DFT results

Calculations on monoclinic Y2Mn2Ga2Ge in C2/m, no. 12 with PET-OMat-S (machine-learned potential) (remark: without LO-TO splitting) yield a highest phonon wavenumber at q = 0 (without LO–TO splitting) of 311 1/cm.

Calculations on trigonal InGaAlP3 in P3m1, no. 156 (in the InGaAlAs3 lattice) with DFT (r2SCAN) (remark: without LO-TO splitting) yield a highest phonon wavenumber at q = 0 (without LO–TO splitting) of 387 1/cm.